Computed values

BaCsCO3F (P-6m2)
functional: SevenNet-0 (machine-learned potential)
formation energy from the elements: -2.44 eV per atom

TiGe (P63/mmc)
functional: rSCAN
formation energy from the elements: -0.56 eV per atom

Au2MnGeS4 (I-4)
functional: DFT-LDA
remark: doubtful: it includes the strain energy of another functional's geometry
formation energy from the elements: -0.17 eV per atom

WTiZr (Imma)
functional: DFT (PBEsol)
formation energy from the elements: -0.02 eV per atom

SnCu5 (C2)
functional: DFT-LDA
remark: doubtful: it includes the strain energy of another functional's geometry
formation energy from the elements: 0.03 eV per atom

BiIrLiAsO6 (R3)
functional: DFT (PBEsol)
formation energy from the elements: -1.26 eV per atom

CsRbO (F-43m)
functional: LAK
formation energy from the elements: -1.11 eV per atom

ordered Ba0.5Sr0.5Cu (P4/mmm)
functional: rSCAN
remark: doubtful: it includes the strain energy of another functional's geometry
formation energy from the elements: 0.11 eV per atom

BaRu2BP (I4mm)
functional: DFT (PBEsol)
formation energy from the elements: -0.64 eV per atom

VAlO4 (F-43m)
functional: DFT-LDA
formation energy from the elements: -2.86 eV per atom

Ta3InB8 (P6/mmm)
functional: r2SCAN meta-GGA
formation energy from the elements: -0.44 eV per atom

HfTiPd (P4/nmm)
functional: vdW-DF-cx
remark: doubtful: it includes the strain energy of another functional's geometry
formation energy from the elements: -0.48 eV per atom

GaPSiTe (P3m1)
functional: PET-OMat-S+D3(BJ) (machine-learned potential)
formation energy from the elements: -0.10 eV per atom

ZnHg2Mg3Se6 (P3m1)
functional: optB88-vdW
remark: doubtful: it includes the strain energy of another functional's geometry
formation energy from the elements: -0.82 eV per atom

KSrSb (F-43m)
functional: HSE06 hybrid DFT
remark: doubtful: it includes the strain energy of another functional's geometry
formation energy from the elements: -0.83 eV per atom

Cr6O (P-31m)
functional: HSE06 hybrid DFT
formation energy from the elements: 0.95 eV per atom

VNb5 (C2/m)
functional: HSE06 hybrid DFT
formation energy from the elements: 0.04 eV per atom

Zn3CdSSe3 (R3m)
functional: r2SCAN meta-GGA
formation energy from the elements: -0.58 eV per atom

SnHgCu2Te2Se2 (Fmm2)
functional: AM05
formation energy from the elements: -0.19 eV per atom

SnWSe3Te (P3m1)
functional: HSE06 hybrid DFT
remark: doubtful: it includes the strain energy of another functional's geometry
formation energy from the elements: -0.15 eV per atom

HfTi3Ga2N2 (P3m1)
functional: SevenNet-0 (machine-learned potential)
formation energy from the elements: -1.23 eV per atom

AlPt3Sc2 (R-3m)
functional: HSE06 hybrid DFT
formation energy from the elements: -1.32 eV per atom

GaLaAgCa (F-43m)
functional: HSE06 hybrid DFT
remark: doubtful: it includes the strain energy of another functional's geometry
formation energy from the elements: -0.45 eV per atom

ZnAgCuPt (P4mm)
functional: AM05
formation energy from the elements: -0.16 eV per atom